α-quartz SiO2(10-10) surface with 7.6 vicinal Si-OH groups per nm², etch step (*O)3Si(OH) + H2O(g) → (*O)2Si(OH)2 + *OH (H2O breaking the Si-O back bond, with a neighbouring group of the surface as the proton's relay), cell area 1.31 nm² by HSE06-D3(BJ)//r2SCAN+rVV10 with a CCSD(T) cluster correction (remark: r2SCAN+rVV10 missed its lab check on barriers) → barrier height ΔE‡ above the adsorbed pre-reaction complex 2.80 eV, transition-state energy relative to the separated reactants 2.19 eV, reverse barrier 0.70 eV